Calculated properties

[PBE+D3(BJ)] BiSb3Te6 (#8): mean layer spacing = 9.984 angstrom
[rev-vdW-DF2] PtPdSe2S2 (#7): mean layer spacing = 3.900 angstrom
[PBE+D3(BJ)] Bi2SeS2 (#6): mean layer spacing = 9.286 angstrom
[PBE+D3(BJ)] MoTe2 (P21/m): mean layer spacing = 6.616 angstrom
[PBE+D3(BJ)] ordered W0.5Mo0.5SSe (#8): mean layer spacing = 6.231 angstrom
[PBE+D3(BJ)] ordered In0.5Ga0.5Se (#8): mean layer spacing = 8.153 angstrom
[PBE+D3(BJ)] ordered W0.5Mo0.5S2 (#12): mean layer spacing = 6.047 angstrom
[r²SCAN+D3(BJ)] ordered GaSe0.75S0.25 (#8): mean layer spacing = 7.958 angstrom
[PBE+D3(BJ)] Sn2GeSe6 (C2/m): mean layer spacing = 6.007 angstrom
[rev-vdW-DF2] ordered PtS0.5Se1.5 (#6): mean layer spacing = 4.968 angstrom
[rev-vdW-DF2] ordered W0.5Mo0.5SeTe (#8): mean layer spacing = 6.863 angstrom
[rev-vdW-DF2] TaSnSe4 (P2/m): mean layer spacing = 5.999 angstrom
[PBE+D3(BJ)] Mo3SSe5 (#8): mean layer spacing = 6.295 angstrom
[r²SCAN+D3(BJ)] Hf2Zr3S10 (C2/m): mean layer spacing = 5.857 angstrom
[r²SCAN+D3(BJ)] zirconium triselenide (#11): mean layer spacing = 9.396 angstrom
[PBE+D3(BJ)] HfPtSe2Te2 (#6): mean layer spacing = 6.136 angstrom
[PBE+D3(BJ)] ScNbS4 (#10): mean layer spacing = 5.552 angstrom
[r²SCAN+D3(BJ)] In3Ga3S2Se4 (#8): mean layer spacing = 8.241 angstrom
[r²SCAN+D3(BJ)] tungsten sulfoselenide (#12): mean layer spacing = 6.426 angstrom
[rev-vdW-DF2] Pb3SnO4 (#6): mean layer spacing = 5.890 angstrom
[PBE+D3(BJ)] TiSnS4 (#12): mean layer spacing = 5.580 angstrom
[r²SCAN+D3(BJ)] Mo3S4SeTe (#8): mean layer spacing = 6.480 angstrom
[rVV10] CuCrBr4 (#10): mean layer spacing = 5.983 angstrom
[PBE+D3(BJ)] silver difluoride (#14): mean layer spacing = 3.027 angstrom